Calculated properties

Crystal & System & Method & Remark & d(I–C) [Å] & I–Hf(surf) bond length [Å] & Height h above the top non-H atom of the adsorbate-free slab [Å] \\
\hline
amorphous HfO2 with 6.7 OH per nm² & I atom (bonded to C, and to Hf of the surface) of intact adsorbed EtI, coverage 0.84 per nm² & r²SCAN+rVV10 & one small patch, and a learned potential made the glass & 2.18 & 3.52 & -0.8 \\